DFT results

- gas-phase dissociative ionization e⁻ + AlMe2F → AlMeF + CH3⁺ + 2 e⁻: r2SCAN-D4//ωB97X-D3(BJ) (remark: not checked against measurements) 0 K thermochemical limit for the reaction 13.43 eV
- CoCl(NH2)⁺ formation from gas-phase CoCl2(NH2) (e⁻ + CoCl2(NH2) → CoCl(NH2)⁺ + Cl + 2e⁻): r2SCAN-D4//ωB97X-D3(BJ) (remark: not checked against measurements; a ground state's spin is unsure) 0 K thermochemical limit for the reaction 11.78 eV
- gas-phase dissociative ionization e⁻ + InH2(OEt) → InH2⁺ + OEt + 2 e⁻: r2SCAN-D4//ωB97X-D3(BJ) (remark: not checked against measurements; a structure keeps a stray imaginary mode) 0 K thermochemical limit for the reaction 9.90 eV
- electron-induced cleavage of a free SiF(NH3) molecule into neutral SiF, the NH3⁺ fragment ion and 2 outgoing electrons: r2SCAN-D4//ωB97X-D3(BJ) (remark: not checked against measurements) 0 K thermochemical limit for the reaction 10.82 eV
- the gas-phase dissociative electron attachment e⁻ + Pd(PF3)3 → Pd(PF3)2⁻ + PF3: ωB97M-V//ωB97X-D3(BJ) (remark: not checked against measurements) 0 K thermochemical limit for the reaction 0.28 eV
- the gas-phase dissociative electron attachment e⁻ + TiCl3(OSiMe3) → TiCl3 + OSiMe3⁻: r2SCAN-D4//ωB97X-D3(BJ) (remark: not checked against measurements) 0 K thermochemical limit for the reaction 2.16 eV
- gas-phase dissociative ionization e⁻ + Ge(OH)(dmamp) → Ge(dmamp) + OH⁺ + 2 e⁻, dmamp: 1-dimethylamino-2-methyl-2-propoxo: B2GP-PLYP-D3(BJ)//ωB97X-D3(BJ) (remark: not checked against measurements) 0 K thermochemical limit for the reaction 17.37 eV
- gas-phase dissociative ionization e⁻ + SeH(OMe) → SeH⁺ + OCH3 + 2 e⁻: ωB97M-V//ωB97X-D3(BJ) (remark: not checked against measurements) 0 K thermochemical limit for the reaction 11.84 eV
- electron-impact dissociative attachment of ZrF4(NH3) gas forming ZrF3(NH3) and F⁻: r2SCAN-D4//ωB97X-D3(BJ) (remark: not checked against measurements) 0 K thermochemical limit for the reaction 3.46 eV
- dissociative electron attachment to gas-phase CH3CF2CH3 yielding CH3CFCH3⁻ + F, parent molecule: 2,2-difluoropropane: ωB97M-V//ωB97X-D3(BJ) (remark: not checked against measurements) 0 K thermochemical limit for the reaction 5.08 eV
- gas-phase dissociative electron attachment e⁻ + W(O)Me → WO⁻ + CH3: PBE0-D3(BJ)//ωB97X-D3(BJ) (remark: not checked against measurements) 0 K thermochemical limit for the reaction 1.87 eV
- gas-phase dissociative ionization e⁻ + GaF3(thf) → GaF2(thf) + F⁺ + 2 e⁻, thf: tetrahydrofuran: ωB97M-V//ωB97X-D3(BJ) (remark: not checked against measurements) 0 K thermochemical limit for the reaction 22.98 eV
- gas-phase ion-pair formation e⁻ + Ta(NtBu)(NEtMe)3 → Ta(NEtMe)3⁺ + NtBu⁻ + e⁻: ωB97M-V//ωB97X-D3(BJ) (remark: not checked against measurements) 0 K thermochemical limit for the reaction 10.75 eV
- the gas-phase ion-pair formation e⁻ + VCl → V⁺ + Cl⁻ + e⁻: PBE0-D3(BJ)//ωB97X-D3(BJ) (remark: not checked against measurements) 0 K thermochemical limit for the reaction 7.52 eV
- process MoCl4(g) + e⁻ → MoCl3(g) + Cl⁺(g) + 2e⁻: PBE0-D3(BJ)//ωB97X-D3(BJ) (remark: not checked against measurements) 0 K thermochemical limit for the reaction 16.40 eV
- gas-phase dissociative ionization e⁻ + AlHPh → AlH + Ph⁺ + 2 e⁻: CCSD(T)//ωB97X-D3(BJ) (remark: not checked against measurements) 0 K thermochemical limit for the reaction 10.64 eV
- gas-phase ion-pair formation e⁻ + HfMeCl → HfMe⁺ + Cl⁻ + e⁻: B2GP-PLYP-D3(BJ)//ωB97X-D3(BJ) (remark: not checked against measurements) 0 K thermochemical limit for the reaction 8.08 eV
- gas-phase dissociative electron attachment e⁻ + Ir(thd)(CO) → Ir(CO)⁻ + thd, thd: 2,2,6,6-tetramethyl-3,5-heptanedionato: B2GP-PLYP-D3(BJ)//ωB97X-D3(BJ) (remark: not checked against measurements) 0 K thermochemical limit for the reaction 2.36 eV
- gas-phase ion-pair formation e⁻ + Al(Me-amd) → Al⁺ + Me-amd⁻ + e⁻, Me-amd: N,N'-dimethylacetamidinato: PBE0-D3(BJ)//ωB97X-D3(BJ) (remark: not checked against measurements) 0 K thermochemical limit for the reaction 8.75 eV
- gas-phase dissociative ionization e⁻ + Ti(SMe)4 → Ti(SMe)3⁺ + SMe + 2 e⁻: B2GP-PLYP-D3(BJ)//ωB97X-D3(BJ) (remark: not checked against measurements) 0 K thermochemical limit for the reaction 9.94 eV
- gas-phase ion-pair formation e⁻ + GeH2(py) → GeH(py)⁺ + H⁻ + e⁻, py: pyridine: ωB97M-V//ωB97X-D3(BJ) (remark: not checked against measurements) 0 K thermochemical limit for the reaction 7.90 eV
- the gas-phase dissociative ionization e⁻ + SiH2(SMe) → SiH(SMe) + H⁺ + 2 e⁻: r2SCAN-D4//ωB97X-D3(BJ) (remark: not checked against measurements) 0 K thermochemical limit for the reaction 16.01 eV
- gas-phase dissociative ionization e⁻ + SiCpCl3 → SiCl3⁺ + Cp + 2 e⁻: ωB97M-V//ωB97X-D3(BJ) (remark: not checked against measurements) 0 K thermochemical limit for the reaction 11.00 eV
- process ScCl2I(g) + e⁻ → ScClI(g) + Cl⁺(g) + 2e⁻: B2GP-PLYP-D3(BJ)//ωB97X-D3(BJ) (remark: not checked against measurements) 0 K thermochemical limit for the reaction 18.11 eV
- gas-phase dissociative electron attachment e⁻ + BiPh → Bi⁻ + Ph: PBE0-D3(BJ)//ωB97X-D3(BJ) (remark: not checked against measurements) 0 K thermochemical limit for the reaction 1.18 eV
- the gas-phase dissociative electron attachment e⁻ + InOF → InF⁻ + O: ωB97M-V//ωB97X-D3(BJ) (remark: not checked against measurements) 0 K thermochemical limit for the reaction 1.70 eV
- the gas-phase dissociative ionization e⁻ + Al(iPr)Cl → AlCl⁺ + iPr + 2 e⁻: r2SCAN-D4//ωB97X-D3(BJ) (remark: not checked against measurements) 0 K thermochemical limit for the reaction 10.11 eV
- electron attachment to an isolated CF3NF2 molecule with dissociation into neutral CF3 and the NF2⁻ anion, parent molecule: pentafluoromethylamine: PBE0-D3(BJ)//ωB97X-D3(BJ) (remark: not checked against measurements) 0 K thermochemical limit for the reaction 1.63 eV
- ion-pair production in the gas phase (e + ZrOI2 → ZrOI⁺ + I⁻ + e): CCSD(T)//ωB97X-D3(BJ) (remark: not checked against measurements) 0 K thermochemical limit for the reaction 7.72 eV
- NH2⁻ + Bi DEA channel of gaseous Bi(NH2): PBE0-D3(BJ)//ωB97X-D3(BJ) (remark: not checked against measurements) 0 K thermochemical limit for the reaction 1.49 eV
- gas-phase dissociative ionization e⁻ + PCl2(OiPr) → PCl2⁺ + OiPr + 2 e⁻: CCSD(T)//ωB97X-D3(BJ) (remark: not checked against measurements) 0 K thermochemical limit for the reaction 12.50 eV
- the gas-phase dissociative ionization e⁻ + Fe(CO)3(CNMe) → Fe(CO)2(CNMe)⁺ + CO + 2 e⁻, CNMe: methyl isocyanide: PBE0-D3(BJ)//ωB97X-D3(BJ) (remark: not checked against measurements; a ground state's spin is unsure) 0 K thermochemical limit for the reaction 7.54 eV